Computed values

Ru atom dissolved interstitially in amorphous SrTiO3, charge q = +4, EF − E_VBM = Eg/2, mean of the per-cell minimum-energy sites; HSE06 on r2SCAN geometries (remark: not checked against measurements; a learned potential made the glass); formation energy with μ_Ru set to the energy of an isolated Ru atom -3.19 eV
hafnium monocarbide [Fm-3m], B trapped at a vacancy of C, B coordinated by 6 Hf, vacancy formation energy included, B from B2H6 releasing H2, removed C referenced to elemental C; r2SCAN+rVV10 on rescaled r2SCAN geometries (remark: not checked against measurements); heat of solution without zero-point correction 1.52 eV; heat of solution with the ZPE correction calculated in r2SCAN 1.19 eV
gold [Fm-3m], F trapped at a vacancy, F adjacent to 12 Au, relative to the vacancy-free host and F2 gas; RPBE on rescaled r2SCAN geometries (remark: not checked against measurements; it has a very soft mode at the vacancy, so its vibrations are rough); heat of solution with the ZPE correction calculated in r2SCAN -0.74 eV
V2AlC [P63/mmc], interstitial Ni; RPBE on r2SCAN geometries (remark: not checked against measurements); heat of solution of Ni from bulk nickel 1.38 eV
rhodium aluminide [Pm-3m], Ga-on-Al substitution (Ga(Al)); optB86b-vdW on r2SCAN geometries (remark: not checked against measurements); dissolution energy of Ga with elemental bulk Ga and Al as reference states 0.84 eV
Ta4N5 [I4/m], interstitial vanadium atom; PBEsol on r2SCAN geometries (remark: not checked against measurements); heat of solution of V from bulk vanadium 0.03 eV
Re [P63/mmc], Ge on Re's site; r2SCAN (remark: not checked against measurements); heat of solution of Ge from bulk germanium 0.56 eV
palladium silicide [P-62m], Ag-on-Si substitution (Ag(Si)), most favorable crystallographically distinct site; RPBE on r2SCAN geometries (remark: not checked against measurements); dissolution energy of Ag with elemental bulk Ag and Si as reference states 1.77 eV